Computed values

compound  space group  case  method  result
MoTe2  P-6m2  -  PBEsol+DMFT  largest long-lived d-shell local moment in the paramagnetic state 0.054 μB; maximum equal-time d-shell moment 1.784 μB
BaNi  P6_3/mmc  -  PBEsol+DMFT  largest long-lived d-shell local moment in the paramagnetic state 0.123 μB; maximum equal-time d-shell moment 0.900 μB; quasiparticle mass enhancement factor m*/mb 1.403
LaMn2AlGaC  P4mm  -  PBEsol+DMFT  largest long-lived d-shell local moment in the paramagnetic state 1.672 μB; maximum equal-time d-shell moment 2.525 μB; quasiparticle mass enhancement factor m*/mb 3.670
NiSn  P6_3/mmc  -  PBEsol+DMFT  largest long-lived d-shell local moment in the paramagnetic state 0.054 μB; maximum equal-time d-shell moment 0.969 μB; quasiparticle mass enhancement factor m*/mb 1.208
TiNiIn5  P4/mmm  -  PBEsol+DMFT  largest long-lived d-shell local moment in the paramagnetic state 0.415 μB; maximum equal-time d-shell moment 1.752 μB; quasiparticle mass enhancement factor m*/mb 1.230
TaNb6Pd  Pm-3  -  PBEsol+DMFT  largest long-lived d-shell local moment in the paramagnetic state 0.151 μB; maximum equal-time d-shell moment 1.748 μB; quasiparticle mass enhancement factor m*/mb 1.112
MgTi2Au3  P4/mmm  -  PBEsol+DMFT  largest long-lived d-shell local moment in the paramagnetic state 0.537 μB; maximum equal-time d-shell moment 1.721 μB; quasiparticle mass enhancement factor m*/mb 1.487
TaV2CN2  Cm  in the unit cell of TaNb2CN2  PBEsol+DMFT  largest long-lived d-shell local moment in the paramagnetic state 0.382 μB; maximum equal-time d-shell moment 1.761 μB; quasiparticle mass enhancement factor m*/mb 1.332